Calculated properties

Task: estimate the PBEsol result for a perovskite SrZrO3 supercell of 8 formula units with 1 Zr replaced by Ga and 1 H added interstitially (most favorable arrangement found, cell and ions relaxed, space group P1, referred to pseudo-cubic axes a ≤ b ≤ c) (remark: not checked against measurements; includes local shifts around the defects).
Answer: average Zr polar off-centering along a 0.000 angstrom, site-averaged Zr polar displacement δb 0.003 angstrom and mean Zr polar displacement along the c axis 0.020 angstrom

Task: estimate the LDA result for a perovskite BaZrO3 supercell of 8 formula units with 1 Zr replaced by Sc and 1 H added interstitially (cell relaxed to zero stress, most favorable configuration found, in space group Pm, pseudocubic coordinate system with a ≤ b ≤ c) (remark: not checked against measurements; includes local shifts around the defects).
Answer: average Zr polar off-centering along a 0.003 angstrom, site-averaged Zr polar displacement δb 0.019 angstrom, mean Zr polar displacement along the c axis 0.000 angstrom and polarization estimated from nominal ionic charges 0.9 μC/cm²